{"compound": "Li22Mg5Mn4N18", "space_group": "P1", "method": "r2SCANh", "average volume per atom [Å^3/atom]": 9.8}
{"compound": "Ga2SbAs3", "space_group": "P3m1", "method": "r2SCAN+rVV10", "formation energy per atom [eV atom⁻¹]": -0.25}
{"compound": "TaTi2S5", "space_group": "P63/mmc", "method": "r2SCAN+rVV10", "remark": "the magnetic order is undecided", "net spin moment [μB/atom]": 0.20}
{"compound": "Nb5Mg3Ca", "space_group": "Cm", "method": "r2SCAN", "ρ_calc [g/cm³]": 4.89, "energy above the convex hull of competing phases [meV atom⁻¹]": 57}
{"compound": "OsFeMg2O6", "space_group": "R3", "method": "r2SCAN+U", "ρ_calc [g/cm³]": 6.28, "energy above the convex hull of competing phases [meV atom⁻¹]": 17}
{"compound": "Bi3Sn2Cu", "space_group": "P3", "method": "r2SCAN+rVV10", "average volume per atom [Å^3/atom]": 31.0}
{"compound": "TiGeNbTe4", "space_group": "Cm", "method": "r2SCAN+rVV10", "formation energy per atom [eV atom⁻¹]": -0.39}
{"compound": "chalcopyrite BeCN2", "method": "HSE06", "theoretical bandgap [eV]": 5.18}
{"compound": "NaMoO2", "space_group": "R-3m", "method": "r2SCAN+U, by a search for non-collinear orders", "M_tot (noncollinear) [μB per formula unit]": 0.00}
{"compound": "Ir3VU2", "space_group": "P63/mmc", "method": "r2SCAN", "formation energy per atom [eV atom⁻¹]": -0.70}
{"compound": "SnS3", "space_group": "Pnma", "method": "r2SCAN+rVV10", "theoretical bandgap [eV]": 0.00}
{"compound": "Mg2ScN2H", "space_group": "R3m", "method": "AFQMC on cohesion (against r2SCAN)", "ΔE_coh (AFQMC − DFT) [eV atom⁻¹]": -0.07}